reaction Rh(EtCp)(cod)* → Rh(cyclo[CH2CH2CHCHCH2CHCHCH])(EtCp)* + H* on Rh(211), cod: 1,5-cyclooctadiene by harmonic transition-state theory on RPBE//rev-vdW-DF2 => log10 of the reaction probability per gas-surface collision at 300 °C -11.3
reaction Ru(CH2CHCHCH2)(PhEt)* → Ru(PhEt)* + CH2CHCHCH2* on Ru(0001) precovered with 7.5 CO per nm², 1.59 nm² cell, PhEt: ethylbenzene by harmonic transition-state theory on RPBE//rev-vdW-DF2 (remark: a lower path may have been missed; only an estimate, as no saddle converged; may be too fast, as any rise to the separated fragments isn't counted) => log10 of the reactive sticking coefficient at 300 °C, neglecting site blocking by the layer -34.5
reaction Ir(C2H4)2(Cp)* → Ir(C2H4)(Cp)* + C2H4* on Ir(211) precovered with 5.5 H per nm², 1.82 nm² of surface per periodic cell by harmonic transition-state theory on optB88-vdW//rev-vdW-DF2 (remark: the same calculation in rev-vdW-DF2 missed its lab check on clean surfaces' barriers; may be too fast, as any rise to the separated fragments isn't counted) => log10 of the reactive sticking coefficient at 300 °C, neglecting site blocking by the layer 0.0
reaction Mo((CH3)3CN)2Cl2* → Mo((CH3)3CN)Cl2* + (CH3)3CN* on Mo(110) precovered with 5.7 CH3 per nm², 1.75 nm² of surface per periodic cell by harmonic transition-state theory on optB88-vdW//rev-vdW-DF2 (remark: the same calculation in rev-vdW-DF2 missed its lab check on clean surfaces' barriers; the barrier may be too high, as the path starts above the reactants' lowest state; may be too fast, as any rise to the separated fragments isn't counted) => log10 of the reactive sticking coefficient at 300 °C, neglecting site blocking by the layer 0.0